r2SCAN predicts that a calcium-for-yttrium substitution next to a nitrogen-for-oxygen substitution in cubic yttria (Ia-3, No. 206) (in its lowest form at each charge) (remark: not checked against measurements) has a transition level above valence band (+2/+1) of 1.28 eV, a pressure coefficient of the transition level's height above the valence band (+2/+1) of -27 meV/GPa and a pressure coefficient of the transition level's depth below the conduction band (+2/+1) of 54 meV/GPa.

HSE06 gives a gallium vacancy near the interface of Al<sub>2</sub>O<sub>3</sub> with the As-terminated (001) surface of In<sub>0.5</sub>Ga<sub>0.5</sub>As (2.4 Å into the In0.5Ga0.5As from interface 1, the upper As-terminated (001) face of In0.5Ga0.5As against Al2O3, at a site bonded to 4 As) (remark: one site in one model; includes a wider rearrangement of the stack; the carrier is trapped on other atoms nearby; not converged with the cell's size; a lower state of another sort isn't counted; this method missed its lab check) an effective correlation energy U (charge -1) of 1.61 eV.

DD-RSH-CAM gives a tungsten-for-aluminum substitution in luzonite AlGa<sub>3</sub>As<sub>4</sub> (an ordered alloy) a distance from the W atom to its nearest neighbour, As (charge -1) of 2.43 Å and a displacement of the W atom from the lattice site (charge -1) of 0.02 Å.

BEEF-vdW on rev-vdW-DF2 geometries gives an ordered monolayer of the phosphonic acid C6H6F9O3P (R-PO(OH)2 → RPO3H* + H*, R = 1H,1H,2H,2H-perfluorohexyl, H* on a surface anion) on bare (10-10) surface of GaN (remark: this kind of calculation missed its lab check; at one density or more, protons moved, so the layer isn't quite the equation's product) a packing density with the lowest energy per molecule (out of 2.03, 2.43 and 3.04) of 3.04 molecules/nm².

r²SCAN+rVV10 predicts that the reaction B-C + HBr → B-Br + H-C of one molecule with one B-C bond in non-crystalline SiBCN with 8 atom % H (represented by Si<sub>28</sub>B<sub>24</sub>N<sub>54</sub>C<sub>8</sub>H<sub>10</sub>) (at one 1.55 Å bond picked as typical, with the attacked B bonded to 2 N and 1 C, and the leaving C to 2 B and 2 Si at angles of 99°, 111° and 118° to the bond) (remark: this method missed its lab check on reaction energies; the glass is a bond-switching model; this glass's gap and easiest reactions may be those of defects; the molecule splits at another bond first) has a free energy of reaction (each gas at 1 bar, 25 °C) of 1.45 eV, a free energy of reaction (each gas at 1 bar, 400 °C) of 2.06 eV and a free energy of reaction (each gas at 1 bar, 900 °C) of 2.85 eV.

harmonic transition-state theory on r²SCAN+rVV10//rev-vdW-DF2 gives the reaction IrCp(CO)2* + O* → Ir(CO)2* + cyclo[CH(O)CHCHCHCH]* on Ir(111) precovered with 7.4 O per nm² (1.61 nm² cell) (remark: the same calculation in rev-vdW-DF2 missed its lab check on clean surfaces' barriers; the barrier may be far too high, as the path may not begin at the reactant's lowest pose; the barrier may be too low, as DFT didn't follow the whole path; a lower path may have been missed; DFT didn't follow the whole path; may be too fast, as any rise to the separated fragments isn't counted) a log10 of the forward rate constant in s⁻¹ (200 °C, per site at unit coverages) of -16.2, a log10 of the forward rate constant in s⁻¹ (300 °C, per site at unit coverages) of -11.1 and a log10 of the forward rate constant in s⁻¹ (400 °C, per site at unit coverages) of -7.5.

r²SCAN+rVV10 gives Ta(NMe2)5 adsorbed on fluorinated rutile TiO2(110), with 5.2 terminal F and 5.2 bridging F per nm² (coverage 0.87 per nm², intact) (remark: the gap nearly closes, so it's sensitive to the cell and method; the surface is metastable, as it has a lower form; at best metastable, as a reacted form is lower in r2SCAN+rVV10) a deformation energy of the surface of 0.57 eV, a deformation energy of the adsorbate of 0.75 eV, an interaction energy of the deformed adsorbate and surface of -2.95 eV and a nonlocal dispersion term of the adsorption energy of -0.69 eV.

PBEsol on r²SCAN geometries predicts that an indium-for-titanium substitution in TiB<sub>2</sub> (titanium diboride) (P6/mmm, No. 191) (remark: not checked against measurements; may not be converged with the cell's size) has a solution energy (against bulk In and bulk Ti) of 6.93 eV.

r²SCAN with HSE06 band edges predicts that a carbon-for-magnesium substitution in ZnMgO<sub>2</sub> (Pmc2<sub>1</sub>, No. 26) (an ordered alloy, with the pure elements as reservoirs) (remark: not checked against measurements) has a formation energy with Fermi level in mid gap of 5.30 eV and a most stable charge with Fermi level in mid gap of 2 e.

r²SCAN+rVV10//rev-vdW-DF2 gives CoCl<sub>2</sub>* + Si* → CoCl* + SiCl* on Si-terminated CoSi<sub>2</sub>(111) with a Si precoverage of 16.1 per nm² (1.12 nm² cell) (remark: this method puts whole depositions too far uphill; it may split as it lands) a reaction energy (each species adsorbed separately) of 0.00 eV.

HSE06 gives a hafnium-for-lanthanum substitution next to a nitrogen-for-oxygen substitution in hexagonal lanthana (P-3m1, No. 164) (charge +1, spin 1/2, on the O site with 6 La at a mean 2.73 Å, about C1 symmetry, nucleus: La with 6 O at 2.35 to 2.75 Å and 1 N at 2.82 Å, 2.82 Å from the atom with the most spin) (remark: this charge is never the stable one; the isotropic part lacks core polarization) a principal ¹³⁹La hyperfine value (smallest in size) of 2.08 MHz, a principal ¹³⁹La hyperfine value (middle in size) of 2.66 MHz and a principal ¹³⁹La hyperfine value (largest in size) of 44.0 MHz.

LDA predicts that Sr-doped zinc-blende Zn<sub>0.67</sub>Mg<sub>0.33</sub>O (4.17% of cations replaced) (stress-free, one quasi-random Zn30Mg16Sr2O48 cell) (remark: not checked against measurements) has a lattice constant a of 4.532 Å.

HSE06 ΔSCF on r²SCAN+rVV10 geometries gives a surface O atom (bonded to Si, and to Ti of the adsorbate; 0.5 Å below the adsorbate-free surface's top heavy atom; one of 2 alike) beside the adsorbed product of the step O-H* + O-TiI3* → (O)2TiI2* + HI (earlier: TiI4 binds at O-H and loses I as HI) on amorphous SiO<sub>2</sub> with 4.1 OH groups/nm² (coverage 0.69 per nm²) (remark: its lab check passed, but had no case like this; one small patch, and a learned potential made the glass; the surface is metastable, as it has a lower form; the product may have lower forms) a core-level O 1s binding energy (from the vacuum level of the adsorbate-free surface, calibrated to one measured line) of 537.33 eV and a core-level O 1s binding-energy shift (relative to the substrate's own line) of -0.84 eV.

PW6B95-D3(BJ)//ωB97X-D3(BJ) gives the gas-phase protolysis MgCp2 + HCOOH → Mg(HCOO)Cp + CpH a reaction enthalpy at 298 K of -59.1 kJ/mol.

PBEsol on HSE06 geometries gives a rhodium substitutional in C (carbon) (Fd-3m, No. 227) (charge 0, spin 1/2, about C3v symmetry, nucleus: C with 4 C at 1.49 to 1.56 Å and 1 Rh at 2.49 Å, 1.49 Å from the atom with the most spin, mean of 3 alike) an isotropic ¹³C hyperfine coupling a of -10.2 MHz, an axial ¹³C hyperfine coupling b (A∥ = a + 2b) of 0.57 MHz and a net spin on the atom (in its Voronoi cell) of 0.008 electrons.

G0W0@ωB97X-D3(BJ)//ωB97X-D3(BJ) predicts that gaseous Al(OH2) (name: aquaaluminium) (remark: not checked against measurements; a structure keeps a stray imaginary mode) has a binding energy of occupied level 7 (counted from the highest, with levels of like energy grouped) of 34.1 eV.